DFT results

Compound & Symmetry & Functional & Result \\
\hline
orthorhombic InSb(P$_2$O$_7$)$_2$ & Pna2$_1$ & r2SCAN shifted to the HSE06 gap & long-wavelength refractive index 1.64; electronic contribution to the dielectric constant 2.67; n at 589 nm 1.65; long-wavelength birefringence 0.002; optical anisotropy Δn (589 nm) 0.003; Abbe number 62 \\
tetragonal Cs$_2$Sr$_2$SbP & P4mm & r2SCAN+rVV10 shifted to the HSE06 gap & long-wavelength refractive index 2.42; electronic contribution to the dielectric constant 5.85; n at 589 nm 2.91; long-wavelength birefringence 0.040; optical anisotropy Δn (589 nm) 0.023; energy at which direct absorption first reaches 1 per micrometre 2.12 eV \\